First-principles data

LAK on r2SCAN geometries run on amorphous mixed oxide of indium, gallium and zinc in the atomic proportions 1:3:2, O atom (bonded to 2 Ga and 1 Zn; 2.93 Å from the defect) at interstitial H (charge -1; as H on metal; nearest metals Ga at 1.5 Å, Zn at 2.6 Å, Ga at 3.0 Å, Ga at 3.0 Å and Ga at 3.1 Å) (remark: such values missed their lab check; a learned potential made the glass; usually not the lowest form at this charge) finished: quadrupole coupling C_Q of ¹⁷O = 4.50 MHz
CCSD(T)//PBE0-D3(BJ) run on gas-phase reaction HfCl3(NHiPr) → HfCl3(NH2) + propene (remark: not checked against measurements) finished: reaction enthalpy at 298 K = 76.0 kJ/mol
rev-vdW-DF2//r2SCAN+rVV10 run on fluorinated m-HfO₂(1̄11) with 18.3 F/nm², reaction Hf(py)* + pyridine(g) → Hf(py)2* (py = pyridine) at a top Hf atom (originally bonded to already come out onto the surface, 6.3 Å from its site, and has 6 F), rebuilt surface structure, A_cell = 1.31 nm² (remark: not checked against measurements; crowded by its periodic images; the surface has many rebuilt forms, and lower ones may exist; the surface is metastable, as it has a lower form) finished: reaction energy of the ligand's uptake = -1.67 eV
r2SCAN+rVV10 run on 180°-twisted HfSe₂ bilayer shifted halfway from AbC AcB to AbC BaC stacking, 2 GPa pressure applied perpendicular to the layers, first letter is the lowest site, anion sites in capitals (remark: not checked against measurements) finished: energy (enthalpy) relative to AbC AcB stacking = 25.24 meV per unit cell, interlayer spacing between the facing atomic planes = 3.038 Å
r2SCAN run on low-density a-InGaZnO₄ (ρ = 5.53 g/cm³), O atom (bonded to 1 In, 1 Ga and 1 Zn; 3.37 Å from the defect) at interstitial H (charge +1; as a hydroxyl; nearest metals Zn at 2.4 Å, Ga at 2.5 Å, Ga at 2.5 Å, In at 2.6 Å and In at 3.0 Å) (remark: not checked against measurements; a learned potential made the glass; without the cell's charged background, about 0.2 eV higher per unit of positive charge; with the core hole its sign may differ) finished: initial-state O 1s binding-energy shift (relative to its element's mean in the defect-free film) = -0.05 eV, initial-state O 1s binding-energy shift (relative to the same atom without the defect) = 0.13 eV
scalar-relativistic CCSD(T) run on Nb–Ag pair (neutral atoms, isolated), lowest state found, impact parameter b = 0, vs. Ecm (remark: not checked against measurements) finished: distance of closest approach (at 1000 eV) = 0.690 Å, distance of closest approach (at 3000 eV) = 0.4879 Å
r2SCAN ΔSCF on r2SCAN+rVV10 geometries run on a-Si₃N₄ with 4.3 NH₂/nm² and 4.3 NH/nm², O atom (bonded to O, and to Si of the surface) of intact adsorbed O3, adsorbed at an areal density of 0.86/nm² (remark: not checked against measurements; one small patch, and a learned potential made the glass; the surface is metastable, as it has a lower form; at best metastable, as a reacted form is lower) finished: initial-state part of the O 1s shift (relative to O bonded to O in gaseous O3) = -3.00 eV
r2SCAN+SOC run on LaPt₂B₂C [I4/mmm, No. 139], r²SCAN geometry finished: mean Fermi velocity = 5.76 ×10⁵ m/s
LAK on r2SCAN geometries run on amorphous mixed oxide of indium, gallium and zinc in the atomic proportions 1:1:2, O atom (of a hydroxyl; neighbours Zn at 1.94 Å (which has 4 O), Zn at 2.14 Å (5 O), Zn at 2.16 Å (4 O); H at 0.967 Å; 0.97 Å from the defect) at interstitial H (charge +1; as a hydroxyl; nearest metals Zn at 2.5 Å, Zn at 2.6 Å, Zn at 2.6 Å, Zn at 2.9 Å and Zn at 3.0 Å) (remark: such values missed their lab check; a learned potential made the glass; includes a lasting rearrangement of the glass) finished: quadrupole coupling C_Q of ¹⁷O = -6.90 MHz, field-gradient asymmetry η = 0.42
PBE0-D3(BJ)//ωB97X-D3(BJ) run on bimolecular gas-phase addition step H₂ + VOCl₃ → VH(OH)Cl₃ (remark: not checked against measurements) finished: reaction enthalpy at 298 K = 96.6 kJ/mol
r2SCAN+rVV10 run on MoF₆ on an otherwise clean W(110) surface, coverage 0.88 per nm², reacted: split into MoF4 (on W) and 2 × F (on W), 2 Mo-F bonds opened (remark: this method missed its lab check; other products may be lower) finished: reactive adsorption energy from the gas (negative if exothermic) = -5.91 eV
ωB97M-V//r2SCAN+rVV10 run on clean AlN(11-20), reaction Si (adatom) + Al (top layer) → Si (top layer) + Al (adatom) (incorporation of an adatom), 1.07 nm² cell (remark: not checked against measurements; includes a rearrangement of the surface) finished: incorporation energy (negative if favourable) = -0.42 eV
RPBE on rescaled PBEsol geometries run on NiAl [Pm3̄m, No. 221], (6 1̄ 1) free surface, unreconstructed, vicinal to Al-ended (100), second lowest-energy edge termination in PBEsol at midway chemical potentials, whose least coordinated atom is Al with 6 neighbours, stoichiometric (remark: not checked against measurements) finished: surface energy (chemical potentials midway between the pure elements' limits) = 1.94 J/m2
r2SCAN+rVV10 run on hydroxylated α-cristobalite SiO₂(101) with 4.9 single silanols per nm², reaction O-SiMe3* + OH → O-SiMe2(OH)* + Me (ligand's substitution by a radical; following O-H* + SiMe3(NMe2) → O-SiMe3* + HNMe2; the grafted Si is bonded to one O of the surface), 1.63 nm² surface cell (remark: other bonds change too) finished: zero-point correction to the activation barrier (from an intermediate) = 0.09 eV, zero-point correction to the transition-state energy (relative to the separated reactants) = 0.09 eV, zero-point correction to the reaction energy (from the separated reactants to the separated products) = -0.02 eV
ωB97M-V with measured sublimation enthalpies and rev-vdW-DF2's formation energy of the solid run on reaction 3 Rh(CH2CHCH2)3(g) + 4/3 Si3H8(g) → Rh3Si4(s) + 9 CH3CHCH2(g) + 5/6 H2(g) (remark: this method missed its lab check) finished: reaction enthalpy at 298 K = -13.54 eV
ωB97X-D3(BJ) run on gas-phase WBr₅ + Si₂H₆ ligand-exchange product complex before dissociation into WHBr₄ and SiH₃SiH₂Br, doublet state finished: entropy at 298 K and 1 bar relative to the separated reactants = -160.4 J/(mol K), total Hirshfeld charge on the first reactant's atoms = -0.08 e, net spin population on the first reactant's atoms = 1.01